DFT results

At the r²SCAN+U+rVV10 level, Rh3GaFeCu3O9 (P3m1, trigonal) shows an energy gain of noncollinear order at fixed geometry of 0.0 meV per magnetic atom.